[HSE06 hybrid DFT] CaLi (space group Pm-3m): volume = 32 Å³/atom
[HSE06 hybrid DFT] Hf2ScN (space group P63/mmc), +2.4% [11-20] uniaxial strain: volume = 18 Å³/atom